Q: What does rev-vdW-DF2 give for loss of one H atom from adsorbed CH2NH2 to the surface, forming CHNH2* and H*, on Si-terminated NiSi2(111)?
A: The d_TS(C-H), breaking bond is 1.79 Å, the magnitude of the TS imaginary frequency with the slab atoms held fixed is 744 cm-1, the net Bader charge of the adsorbate at the transition state is -0.73 e and the ZPE correction to E_a,fwd is -0.17 eV.

Task: estimate the r2SCAN result for interstitial H near SiO2 on the (0001) and (000-1) faces of 4H-SiC (4.6 Å into the 4H-SiC from interface 1, the Si face, (0001), of 4H-SiC against SiO2, bonded to 1 C + 1 Si at charge +1, bonded to 3 Si at charge -1) (remark: one site in one model; shallow levels aren't counted; its depth differs with its charge).
Answer: stable charge state at the VBM of 4H-SiC 1 e and most stable charge state when E_F lies at the CBM of 4H-SiC -1 e

Q: What does r²SCAN with half a core hole give for an O atom (neighbours In at 2.13 Å (which has 6 O), In at 2.16 Å (5 O), In at 2.27 Å (5 O), In at 2.28 Å (6 O)) in a-In–Ga–Zn–O with cation ratio In:Ga:Zn = 5:1:3 (no defects, quench #4, broadening = 1 eV, energy calibrated to expt. ZnO peak) (remark: such values missed their lab check; a learned potential made the glass)?
A: The X-ray absorption onset E_onset at the O K edge (0.25 Mb criterion) is 531.72 eV, the E_centroid (O K-edge XAS, 528–548 eV) is 537.99 eV, the O K-edge NEXAFS peak position (1st of 2) is 533.8 eV and the energy of the 2nd of 2 peaks in the O K-edge XANES is 538.1 eV.

Q: What does HSE06 give for an O vacancy (charge +1; the missing O was bonded to 2 In and 2 Ga; nearest metals Ga at 1.8 Å, Ga at 2.1 Å, In at 2.2 Å, In at 2.5 Å and Zn at 3.3 Å) in a-In–Ga–Zn–O with cation ratio In:Ga:Zn = 2:3:1 (remark: not checked against measurements; a learned potential made the glass)?
A: The E_q − ½(E_(q−1) + E_(q+1)) (> 0: charge state q never stable) is 1.80 eV.

Task: estimate the PBEsol result for the tetragonal (P42/nmc) phase of HfO2 with cation-site La on 3.12% of cation sites and anion-site F on 1.56% of anion sites (zero external stress, random alloy modelled by one Hf31LaO63F SQS) (remark: the same calculation in r2SCAN+rVV10 missed its lab check; the tetragonal cell is distorted, and is tetragonal only on average).
Answer: mean static k value at fixed strain 49.0, minimum principal value of the static relative permittivity tensor at fixed strain 19.9, ε_2^S (static, ε_1^S ≤ ε_2^S ≤ ε_3^S, principal values) 51.4 and maximum principal static dielectric constant, strain-clamped 75.5

Task: estimate the r²SCAN on r²SCAN+rVV10 geometries result for a surface Pt atom (bonded to 9 Pt, and to Mo of the adsorbate; level with the adsorbate-free surface's top heavy atom; one of 2 alike) beside the adsorbed product of the step MoO2Cl* → MoO2* + Cl* (earlier: MoO2Cl2 dissociates at its bond to Cl) on pristine platinum (111) substrate (at a coverage of 0.94/nm²) (remark: the program warned about the relaxation's electronic state; the product may have lower forms).
Answer: Bader atomic charge q(Pt) in the electronic ground state -0.06 e, q_Bader(Pt) with the core hole (hole charge included) 0.01 e and range of initial-state Pt 4f7/2 core-level shifts among like atoms (max − min) 0.08 eV

Task: estimate the RPBE ΔSCF on r²SCAN+rVV10 geometries result for a C atom (bonded to 2 H, C and Ga, and to Ti of the surface; one of 2 alike) of intact adsorbed GaEt3 on bare TiN(100) (coverage 0.86 per nm²) (remark: not checked against measurements; the hole is probably overscreened in this small cell).
Answer: core-level C 1s binding-energy shift (relative to C bonded to 2 H, C and Ga in gaseous GaEt3, after adding the adsorbate-free surface's work function) -2.18 eV

Q: What does ωB97M(2)//PBE0-D3(BJ) give for the gas-phase reaction Ir(acac)(cod) + H2 → IrH(cod) + Hacac (acac: acetylacetonato, cod: 1,5-cyclooctadiene) (remark: not checked against measurements)?
A: The reaction enthalpy at 298 K is 207.4 kJ mol⁻¹.

Task: estimate the transition-state theory on rev-vdW-DF2//r²SCAN+rVV10 result for bis(ethylcyclopentadienyl)ruthenium adsorbed on a full inhibitor layer of pyridine (bound by pyridine + H* → C5H6N*; 1.4 per nm²) on amorphous TiO2 surface with an OH density of 4.1 nm⁻² (surface cell area 1.46 nm², p = 10 Pa) (remark: not checked against measurements; one patch of a glass that a learned potential made; the reference layer relaxed to a lower form; with estimated vibrations).
Answer: base-10 logarithm of the equilibrium fractional coverage of the intact adsorbate at 250 °C, without reactions -7.3

Task: estimate the HISS result for vacant O site near the boundary between non-crystalline HfO2 and non-crystalline InGaZn4O7 (1.8 Å into the amorphous HfO2 from interface 2, total charge +2, reaction: H in the O vacancy + H on a nearby anion → the vacancy + H2) (remark: one path at one site in one model; not checked against measurements).
Answer: forward activation energy 1.18 eV

Q: What does r²SCAN + harmonic transition-state theory give for near-interface O vacancy in Al2O3/Al0.25Ga0.75N(0001) (0.8 Å into the amorphous Al2O3 from interface 1, the Ga face, (0001), of Al0.25Ga0.75N against Al2O3, total charge 0, reaction: the O vacancy + H2 → 2 H on its cations) (remark: one path at one site in one model; an end point may not be fully relaxed; more than one step, with one saddle converged; the path dips below its end; the products have a lower arrangement; only H's modes are counted; no tunnelling; not checked against measurements)?
A: The k_H/k_D for the reverse reaction at 125 °C is 3.2 and the k_H/k_D for the reverse reaction at 400 °C is 2.1.

Q: What does r2SCAN give for the Σ19 (331)[1-10] symmetric tilt grain boundary in rock-salt TaC (remark: not checked against measurements)?
A: The grain boundary formation energy is 1.992 J/m² and the excess volume per area, ΔV/A is 0.37 Å.

Task: estimate the a mean-field microkinetic model on optB88-vdW//rev-vdW-DF2 (worse than guessing on published processes) result for thermal Ir ALD on Ir(211) using CpIr(CO)2 followed by NH3 (doses: 10 Pa for 2 s then 100 Pa for 10 s, with 5 s purges) (remark: this model missed its lab check; every site acts as a step edge in the model; the precursor already loosens a ligand as it lands; the model has no sink for the precursor's carbon, so any that stays limits growth; no sign that the precursor is stable).
Answer: ALD window upper limit (scan range 50–400 °C) 400 °C

Q: What does detailed balance with unit sticking on r²SCAN+rVV10//rev-vdW-DF2 give for CO/C49-TiSi2(021) (Si-terminated, a < c < b) (remark: the same calculation in rev-vdW-DF2 missed its lab check on binding energies)?
A: The log10 of the desorption rate constant in s⁻¹ at 200 °C is 4.3, the log10 of the desorption rate constant in s⁻¹ at 300 °C is 6.3 and the log10 of the desorption rate constant in s⁻¹ at 400 °C is 7.6.

Task: estimate the HSE06-D3(BJ)//r²SCAN+rVV10 result for the reaction In* + CH3OH(g) → In(OCH3)* + H* (on O) at a top In atom (originally bonded to 5 O) on bare (111) facet of bixbyite-structured In2O3 (in-plane supercell area: 1.78 nm2) (remark: not checked against measurements; a state may be metastable).
Answer: ligand uptake energy (negative = exothermic) -0.72 eV

Q: What does LAK on r²SCAN geometries give for a Ga atom (neighbours O at 1.89, 1.92, 1.94 and 2.03 Å; nearest metal Ga at 2.96 Å; 1.88 Å from the defect) with the most spin in its sphere at an O vacancy (charge +1; the missing O was bonded to 3 Ga; nearest metals Ga at 1.6 Å, Ga at 1.8 Å, Ga at 1.9 Å, Ga at 3.3 Å and Zn at 3.5 Å) in amorphous gallium zinc oxide with an atomic Ga:Zn ratio of 2:1 (remark: a learned potential made the glass; it may ionize in a larger cell; this form is never the stable one in HSE06)?
A: The local s spin magnetization inside the PAW sphere is 0.069 electrons, the p-orbital spin population in the atom's PAW sphere is 0.060 electrons and the spin-up minus spin-down d occupation in the atom's PAW sphere is 0.015 electrons.